crystal  space group  system  theory  remark  result
Ga3AlSeTe5  Cm  -  DFT-PBEsol  -  transverse speed of sound in a polycrystal 1.800 km/s; elastic Debye temperature 191.2 K
TlMnAlF6  P312  -  DFT-PBEsol  -  calculated widest gap near the Fermi level 2.780 eV; calculated gap between filled and empty levels 2.780 eV
hexagonal STi  P-6m2, #187  N_S defect, 1 out of 18  MACE-MPA-0 (machine-learned potential)  -  substitution energy 1.16 eV
AgInTe2  Pna21  Pb substituting for In, 1 in 8  PET-OMat-S (machine-learned potential)  -  substitution energy 0.79 eV
V4O9N  P1  close pair  rVV10  doubtful: the reference from which the result counts may be unsound  interaction energy of the pair (negative for attraction) -0.113 eV
orthorhombic Cs₂Fe₄PSb₃  Amm2, #38  -  HISS  -  net moment 1.23 μB per atom
GdPd2Ge2  Fmmm  -  DFT-r2SCAN  -  longitudinal speed of sound in a polycrystal 4.351 km/s; transverse speed of sound in a polycrystal 2.099 km/s; elastic Debye temperature 266.0 K
tetragonal CrO₄Pd  I4₁md, #109  -  HISS  -  largest spin moment on one atom 1.838 μB